First-principles data

When tetragonal Cs2PbH4 (#139) is calculated with PBEsol+SOC, the shear modulus (Hill average) is 10.06 GPa, the Young's modulus (Hill average) is 25.36 GPa, the elastic constant C11 is 43.25 GPa, the elastic constant C12 is 10.42 GPa, the elastic constant C13 is 6.10 GPa and the elastic constant C33 is 30.00 GPa. When Y3LuNi4Sb4 (P-43m) is calculated with PBEsol, the shear modulus (Hill average) is 63.72 GPa, the Young's modulus (Hill average) is 158.5 GPa, the highest zone-centre vibration of the computed cell is 212.0 cm⁻¹, the energy of mixing from YNiSb and LuNiSb in the F-43m structure is 1.835 meV/atom, the Poisson's ratio (Hill average) is 0.243 and the longitudinal speed of sound in a polycrystal is 4.870 km/s. We ran SevenNet-0 (machine-learned potential) on trigonal Zr4TiMoN6 (#156) and found that its shear modulus (Hill average) is 70.70 GPa, its Young's modulus (Hill average) is 193.2 GPa, its elastic constant C11 is 324.3 GPa, its elastic constant C12 is 195.6 GPa, its elastic constant C13 is 202.2 GPa and its elastic constant C33 is 313.3 GPa. We ran vdW-DF3-opt1 on tetragonal Cs2NaSbSe4 (#121) and found that its shear modulus (Hill average) is 7.03 GPa, its Young's modulus (Hill average) is 18.57 GPa, its elastic constant C11 is 34.51 GPa, its elastic constant C12 is 9.27 GPa and its elastic constant C13 is 7.18 GPa. When orthorhombic Cd2Be2S3Se (#25) is calculated with PET-OMat-S (machine-learned potential), the shear modulus (Hill average) is 30.29 GPa, the Young's modulus (Hill average) is 78.82 GPa, the Poisson's ratio (Hill average) is 0.301, the longitudinal speed of sound in a polycrystal is 5.009 km/s, the transverse speed of sound in a polycrystal is 2.671 km/s and the elastic Debye temperature is 324.9 K. We ran PET-OMat-S (machine-learned potential) on rhombohedral ordered Mg0.5Zn0.5Se (#160) and found that its shear modulus (Hill average) is 20.41 GPa, its Young's modulus (Hill average) is 53.80 GPa, its elastic constant C11 is 81.51 GPa, its elastic constant C12 is 34.88 GPa, its elastic constant C13 is 30.15 GPa and its elastic constant C33 is 89.57 GPa. When tetragonal RbAuS2 (#127) is calculated with PBEsol, the shear modulus (Hill average) is 13.18 GPa, the Young's modulus (Hill average) is 33.88 GPa, the elastic constant C11 is 35.16 GPa, the elastic constant C12 is 14.25 GPa, the elastic constant C13 is 12.94 GPa and the elastic constant C33 is 112.0 GPa. When orthorhombic Sc3NiCu2 (#65) is calculated with PET-OMat-S (machine-learned potential), the shear modulus (Hill average) is 35.95 GPa, the Young's modulus (Hill average) is 95.58 GPa, the Poisson's ratio (Hill average) is 0.329, the longitudinal speed of sound in a polycrystal is 5.154 km/s, the transverse speed of sound in a polycrystal is 2.601 km/s and the elastic Debye temperature is 339.7 K. When Rb2HgZnF6 (Fm-3m) is calculated with PET-MAD-S 1.6 (machine-learned potential), the shear modulus (Hill average) is 23.60 GPa, the Young's modulus (Hill average) is 63.50 GPa, the elastic constant C11 is 110.8 GPa, the elastic constant C12 is 47.43 GPa, the elastic constant C44 is 19.35 GPa and the Poisson's ratio (Hill average) is 0.346. When tetragonal Hf8Pd (#139) is calculated with MACE-MPA-0 (machine-learned potential), the shear modulus (Hill average) is 20.65 GPa, the Young's modulus (Hill average) is 58.44 GPa, the elastic constant C11 is 151.0 GPa, the elastic constant C12 is 79.16 GPa, the elastic constant C13 is 112.7 GPa and the elastic constant C33 is 127.2 GPa. When Ga4NSbPAs (I-4) is calculated with PBEsol, the shear modulus (Hill average) is 46.47 GPa, the Young's modulus (Hill average) is 117.6 GPa, the highest zone-centre vibration of the computed cell is 513.2 cm⁻¹, the energy of mixing from Ga4NP2As and Ga4NSb2As in the I-42m structure is 12.22 meV/atom, the Poisson's ratio (Hill average) is 0.266 and the Vickers hardness (empirical estimate) is 7.017 GPa. We ran PET-OMat-S (machine-learned potential) on monoclinic LaAlTe2 (#6) and found that its shear modulus (Hill average) is 29.79 GPa, its Young's modulus (Hill average) is 73.64 GPa, its Poisson's ratio (Hill average) is 0.236, its longitudinal speed of sound in a polycrystal is 3.818 km/s, its transverse speed of sound in a polycrystal is 2.244 km/s and its elastic Debye temperature is 239.5 K.